Calculations on bis(cyclopentadienyl)dihydridomolybdenum adsorbed on a-SiO$_2$ (4.1 OH/nm²) (at a gas pressure of 10 Pa, in a 1.45 nm² simulation cell) with transition-state theory on HSE06-D3(BJ)//r2SCAN+rVV10 (remark: not checked against measurements; one patch of a glass that a learned potential made; the slab has a lower form) yield a log10(equilibrium coverage) of the molecularly adsorbed species at 250 °C, as a fraction of sites and with reactions neglected of -1.2.
With transition-state theory on r2SCAN+rVV10, we obtain for HfCl4 adsorbed on a full inhibitor layer of pivalic acid (bound by tBuCOOH + NH2* → C5H9O2* + NH3; 3.4 per nm²), less one molecule per cell, on amorphous Si$_3$N$_4$ surface with 4.3 NH$_2$ nm⁻² and 4.3 NH nm⁻² (at a gas pressure of 10 Pa, in a 1.16 nm² simulation cell) (remark: not checked against measurements; one patch of a glass that a learned potential made; the slab has a lower form; with estimated vibrations) a log10(equilibrium coverage) of the molecularly adsorbed species at 250 °C, as a fraction of sites and with reactions neglected of -1.3.
With transition-state theory on r2SCAN+rVV10, we obtain for tricarbonyl(1,3-cyclohexadiene)ruthenium adsorbed on a full inhibitor layer of butanal (bound by butanal → C4H7O* + ½ H2; 3.8 per nm²), less one molecule per cell, on clean Ru(0001) (at a gas pressure of 10 Pa, in a 1.57 nm² simulation cell) (remark: not checked against measurements; it binds more strongly between the inhibitors; the inhibitors move aside, over an unknown barrier; with estimated vibrations) a log10(equilibrium coverage) of the molecularly adsorbed species at 250 °C, as a fraction of sites and with reactions neglected of -9.4.
With transition-state theory on rev-vdW-DF2//r2SCAN+rVV10, we obtain for H2 adsorbed on a full inhibitor layer of CF3COOH (bound by CF3COOH + OH* → C2O2F3* + H2O; 3.6 per nm²) on a-Al$_2$O$_3$ (7.2 OH/nm²) (at a gas pressure of 10 Pa, in a 1.11 nm² simulation cell) (remark: r2SCAN+rVV10 missed its lab check on layers' densities and losses; one patch of a glass that a learned potential made; the slab has a lower form) a log10(equilibrium coverage) of the molecularly adsorbed species at 250 °C, as a fraction of sites and with reactions neglected of -8.2.